GeCu (P6₃/mmc) by r²SCAN → resistivity from phonons at 300 K (in the basal plane) 9.019 μΩ cm, resistivity from phonons at 300 K (along c) 11.31 μΩ cm, electron-phonon coupling constant λ 0.596, electrons' mean free path at 300 K 8.432 nm